tetragonal hafnium nickel phosphide Hf4NiP in P4/mcc, no. 124 by DFT (r2SCAN) => elastic shear modulus 69 GPa, modulus of elasticity 179 GPa